Task: estimate the r2SCAN result for Ca2Ag2AlGa5 in Amm2, no. 38.
Answer: D_calc 5.561 g cm⁻³, mean NN distance 2.702 Å, average distance d_avg from Ga to the 5 nearest atoms 2.677 Å and average distance d_avg from Al to the 5 nearest atoms 2.608 Å